Simulation summary

HSE06 run on wurtzite-type ZnO containing Ga at 4.17% of cation sites and charge-balancing cation vacancies at 2.08% of cation sites, cell and ions relaxed to zero stress, one Zn₄₅Ga₂O₄₈ SQS cell, single ferroelectric domain (remark: the same calculation in r2SCAN+rVV10 missed its lab check) finished: d33 piezoelectric coefficient = 10.7 pm/V, d31 piezoelectric coefficient = -5.4 pm/V, d15 piezoelectric coefficient = -9.9 pm/V, clamped-film piezoelectric coefficient d33,f along c = 5.59 pm/V
HSE06 run on wurtzite-type GaN with magnesium substituted on 4.17% and titanium on 4.17% of the cation sites, cell and ions relaxed to zero stress, one Ga₄₄Mg₂Ti₂N₄₈ SQS cell, single ferroelectric domain (remark: the same calculation in r2SCAN+rVV10 missed its lab check) finished: d33 piezoelectric coefficient = 3.0 pm/V, d31 piezoelectric coefficient = -1.4 pm/V, d15 piezoelectric coefficient = -2.8 pm/V, clamped-film piezoelectric coefficient d33,f along c = 2.20 pm/V